ABC-type thermal ALD of W on W(110) (A = WCl5, B = NH3, C = H2), doses: 10 Pa for 2 s then 100 Pa for 10 s then 100 Pa for 10 s, with 5 s purges; a mean-field microkinetic model on rev-vdW-DF2 (worse than guessing on published processes) (remark: this model missed its lab check; depends on steps whose barriers are unknown; saturation is unsure, as dense layers rebuild the surface; no growth of W; that may be false, as this functional puts deposition too far uphill); net W growth per cycle (100 °C) 0.00 atoms/nm²; net W growth per cycle (200 °C) 0.00 atoms/nm²; net W growth per cycle (300 °C) 0.00 atoms/nm²